First-principles data

Q: What does LAK on r2SCAN geometries give for an O atom (bonded to 1 In and 3 Zn at 1.99 to 2.38 Å) in amorphous In-Zn oxide (In:Zn = 1:3) (defect-free, quenched sample 2) (remark: such values missed their lab check; a learned potential made the glass)?
A: The ¹⁷O NMR quadrupolar coupling parameter C_Q is 1.59 MHz.